{"formula": "orthorhombic Sc3BO6", "sg": "Pnma, #62", "xc": "r2SCAN+rVV10", "change of the mean refractive index with pressure [10⁻³ per GPa]": 0.46, "largest stress-optic coefficient [per TPa]": 4.96, "largest acousto-optic figure of merit for longitudinal sound [10⁻¹⁵ s³/kg]": 0.26, "largest Brillouin figure n⁷p²/ρv [10⁻⁹ m² s/kg]": 37.5}
{"formula": "gamma-Ca2SiO4", "sg": "Pnma, #62", "xc": "r2SCAN+rVV10", "change of the mean refractive index with pressure [10⁻³ per GPa]": 2.23, "largest stress-optic coefficient [per TPa]": 3.28, "largest acousto-optic figure of merit for longitudinal sound [10⁻¹⁵ s³/kg]": 0.50, "largest Brillouin figure n⁷p²/ρv [10⁻⁹ m² s/kg]": 40.1}
{"formula": "monoclinic TbTiO3F", "sg": "P21/c, #14", "xc": "r²SCAN", "change of the mean refractive index with pressure [10⁻³ per GPa]": 3.60, "largest stress-optic coefficient [per TPa]": 6.53, "largest acousto-optic figure of merit for longitudinal sound [10⁻¹⁵ s³/kg]": 1.98, "largest Brillouin figure n⁷p²/ρv [10⁻⁹ m² s/kg]": 243.8}
{"formula": "monoclinic AgMgGaSe3", "sg": "Cc, #9", "xc": "r2SCAN+rVV10", "change of the mean refractive index with pressure [10⁻³ per GPa]": -0.05, "largest stress-optic coefficient [per TPa]": 38.93, "largest acousto-optic figure of merit for longitudinal sound [10⁻¹⁵ s³/kg]": 6.51, "largest Brillouin figure n⁷p²/ρv [10⁻⁹ m² s/kg]": 191}